Compound & Functional & Remark & Result \\
\hline
HCl* dissociation to Cl* and H* on the Si-terminated NbSi$_2$(10-12) surface & r2SCAN+rVV10//rev-vdW-DF2 & the same calculation in rev-vdW-DF2 missed its lab check; the saddle has no imaginary mode on a rigid slab; the saddle is mainly another motion than the bond's breaking & activation barrier relative to the adsorbed reactant 0.02 eV; apparent activation energy relative to the gas-phase reactant -0.21 eV \\
the gas-phase reaction GeMe3(NHMe) → GeHMe3 + HN=CH2 & transition-state theory on CCSD(T)//PBE0-D3(BJ) & not checked against measurements & log10(k∞/s⁻¹) at 200 °C -23.3; log10(k∞/s⁻¹) at 300 °C -17.0; log10(k∞/s⁻¹) at 400 °C -12.6 \\